{"compound": "bare β-Ga2O3(010)", "system": "N atom (in C2H6N; bonded to 2 C, and to Ga of the surface) of reacted SiH(NMe2)3 (split into C4H12N2Si (on Ga and O), H (on Ga) and C2H6N (on Ga)), coverage 0.73 per nm²", "method": "r2SCAN ΔSCF on r2SCAN+rVV10 geometries", "remark": "its lab check passed, but had no case like this; the surface is metastable, as it has a lower form; other products may be lower", "binding energy E_b of the nitrogen 1s level with respect to the vacuum level of the surface without adsorbates (calibrated to one measured line) [eV]": 403.60}
{"compound": "gas-phase reaction Ru(CO)4(CNMe) → Ru(CO)4 + CNMe", "system": "CNMe: methyl isocyanide", "method": "a collision-limit estimate on ωB97M-V//PBE0-D3(BJ)", "remark": "not checked against measurements", "upper-bound log10 k(p→∞) at 200 °C, with k in s⁻¹": 1.6, "upper-bound log10 k(p→∞) at 300 °C, with k in s⁻¹": 4.5, "upper-bound log10 k(p→∞) at 400 °C, with k in s⁻¹": 6.6}